DFT results

We ran r²SCAN + spin-orbit coupling on SrTl2Po2 (space group R-3m) and found that its r²SCAN energy gap with spin-orbit interaction is 0.69 eV.

We ran r²SCAN + spin-orbit coupling on RbBeP (space group C2/m) and found that its r²SCAN energy gap with spin-orbit interaction is 2.30 eV.

We ran r²SCAN + spin-orbit coupling on TeSe2O6 (space group R3) and found that its r²SCAN energy gap with spin-orbit interaction is 1.34 eV.

We ran r²SCAN + spin-orbit coupling on HfTe2S6 (space group C2/m) and found that its r²SCAN energy gap with spin-orbit interaction is 1.03 eV.

We ran r²SCAN + spin-orbit coupling on ordered Cs0.5Na0.5AlBr4 (space group R-3) and found that its r²SCAN energy gap with spin-orbit interaction is 5.01 eV.

We ran r²SCAN + spin-orbit coupling on CHAgO2 (space group Pccn) and found that its r²SCAN energy gap with spin-orbit interaction is 2.96 eV.

When RbKCrO4 (space group P21/m) is calculated with r²SCAN + spin-orbit coupling, the r²SCAN energy gap with spin-orbit interaction is 3.41 eV.

We ran r²SCAN + spin-orbit coupling on Na5LuMo4O16 (space group I41/a) and found that its r²SCAN energy gap with spin-orbit interaction is 4.19 eV.

We ran r²SCAN + spin-orbit coupling on C5H8ClN5O6 (space group P-1) and found that its r²SCAN energy gap with spin-orbit interaction is 2.90 eV.

When Zn3In2O6 (space group P21/m) is calculated with r²SCAN + spin-orbit coupling, the r²SCAN energy gap with spin-orbit interaction is 1.18 eV. Measurements on Zn3In2O6 (lamellar, wurtzite-type ZnO slabs interspersed with InO3 lamella, R-3m) find a band gap of 2.6 eV.

We ran r²SCAN + spin-orbit coupling on La2MgO2Se2 (space group P-4m2) and found that its r²SCAN energy gap with spin-orbit interaction is 3.09 eV.

We ran r²SCAN + spin-orbit coupling on ordered Mg0.75Zn0.25O (space group Cmmm) and found that its r²SCAN energy gap with spin-orbit interaction is 4.21 eV.

When C10H16N2O3S4 (space group C2/c) is calculated with r²SCAN + spin-orbit coupling, the r²SCAN energy gap with spin-orbit interaction is 3.07 eV.

When BaSrMgSbAs (space group Cmc21) is calculated with r²SCAN + spin-orbit coupling, the r²SCAN energy gap with spin-orbit interaction is 1.00 eV.

We ran r²SCAN + spin-orbit coupling on Cd2SiAs4 (space group Pnma) and found that its r²SCAN energy gap with spin-orbit interaction is 0.51 eV.

When Bi2AlS4Br (space group C2/m) is calculated with r²SCAN + spin-orbit coupling, the r²SCAN energy gap with spin-orbit interaction is 1.68 eV.

We ran r²SCAN + spin-orbit coupling on K7CaY2B15O30 (space group R32) and found that its r²SCAN energy gap with spin-orbit interaction is 5.02 eV.

When C34H20N2O8 (space group P-1) is calculated with r²SCAN + spin-orbit coupling, the r²SCAN energy gap with spin-orbit interaction is 0.96 eV.

When Bi4GeS7 (space group P-3m1) is calculated with r²SCAN + spin-orbit coupling, the r²SCAN energy gap with spin-orbit interaction is 0.44 eV.

We ran r²SCAN + spin-orbit coupling on C13H22O (space group P-1) and found that its r²SCAN energy gap with spin-orbit interaction is 5.00 eV.

We ran r²SCAN + spin-orbit coupling on HfTiPd2Sn2 (space group Pm) and found that its r²SCAN energy gap with spin-orbit interaction is 0.49 eV.

We ran r²SCAN + spin-orbit coupling on C9H14Cl3HgN (space group Ama2) and found that its r²SCAN energy gap with spin-orbit interaction is 3.57 eV.

When YTeO3(NO3) (space group Cmce) is calculated with r²SCAN + spin-orbit coupling, the r²SCAN energy gap with spin-orbit interaction is 3.15 eV.

We ran r²SCAN + spin-orbit coupling on Y5BiP6 (space group C2/m) and found that its r²SCAN energy gap with spin-orbit interaction is 0.00 eV.

We ran r²SCAN + spin-orbit coupling on BiCd(BF4)F6 (space group P21/c) and found that its r²SCAN energy gap with spin-orbit interaction is 3.27 eV.

When BaSrNH (space group R3m) is calculated with r²SCAN + spin-orbit coupling, the r²SCAN energy gap with spin-orbit interaction is 1.92 eV.

When Ga2S3 (space group R-3m) is calculated with r²SCAN + spin-orbit coupling, the r²SCAN energy gap with spin-orbit interaction is 0.53 eV. Experiment gives Ga2S3 (α) a band gap of 3.42 eV (77 K, transmission and reflectivity).

We ran r²SCAN + spin-orbit coupling on C15H14O2 (space group P-1) and found that its r²SCAN energy gap with spin-orbit interaction is 3.13 eV.

When MgSnI4 (space group C2/m) is calculated with r²SCAN + spin-orbit coupling, the r²SCAN energy gap with spin-orbit interaction is 2.17 eV.

When C20H12Ag2O4 (space group C2/c) is calculated with r²SCAN + spin-orbit coupling, the r²SCAN energy gap with spin-orbit interaction is 2.64 eV.

When K3SbTe4 (space group I-43m) is calculated with r²SCAN + spin-orbit coupling, the r²SCAN energy gap with spin-orbit interaction is 0.53 eV.

When CsRb2CuO2 (space group Pnnm) is calculated with r²SCAN + spin-orbit coupling, the r²SCAN energy gap with spin-orbit interaction is 1.88 eV.